Computed values

compound; symmetry; functional; calculated G0W0+SOC direct band gap [eV]; calculated energy difference between the lowest direct and fundamental quasiparticle gaps (G₀W₀ including spin–orbit coupling) [eV]
LaAsO3; P21/m; G₀W₀@r2SCAN (with r2SCAN's spin-orbit coupling added); 4.87; 0.01
Ag2CdSiSe3S; Cm; G₀W₀@r2SCAN (with r2SCAN's spin-orbit coupling added); 1.74; 0.08
Cs2Te2; Pbam; G₀W₀@r2SCAN (with r2SCAN's spin-orbit coupling added); 2.58; 0.09
CaY2S4; Pnma; G₀W₀@r2SCAN (with r2SCAN's spin-orbit coupling added); 3.07; 0.00
BeGeSbP; Cc; G₀W₀@r2SCAN (with r2SCAN's spin-orbit coupling added); 1.25; 0.40
Sr2BiTaO6; C2/m; G₀W₀@r2SCAN (with r2SCAN's spin-orbit coupling added); 3.39; 0.19
Ca4Bi2O9; P-3c1; G₀W₀@r2SCAN (with r2SCAN's spin-orbit coupling added); 3.90; 0.08
Hf3WN6; Cmc2_1; G₀W₀@r2SCAN (with r2SCAN's spin-orbit coupling added); 2.96; 0.33
KBrO4; Pnma; G₀W₀@r2SCAN (with r2SCAN's spin-orbit coupling added); 7.90; 0.05
MgGa2SiN4; I-42m; G₀W₀@r2SCAN (with r2SCAN's spin-orbit coupling added); 4.87; 0.19
RuSi2; Cmce; G₀W₀@r2SCAN (with r2SCAN's spin-orbit coupling added); 1.02; 0.00
Si(CN2)2; Pn-3m; G₀W₀@r2SCAN; 7.00; 0.00
HgCdSeS; R3m; G₀W₀@r2SCAN (with r2SCAN's spin-orbit coupling added); 0.49; 0.00
Bi4O7; P-1; G₀W₀@r2SCAN (with r2SCAN's spin-orbit coupling added); 2.47; 0.12
monoclinic BiScO3; -; G₀W₀@r2SCAN (with r2SCAN's spin-orbit coupling added); 4.28; 0.18
In3AlAs4; P-43m; G₀W₀@r2SCAN (with r2SCAN's spin-orbit coupling added); 1.00; 0.00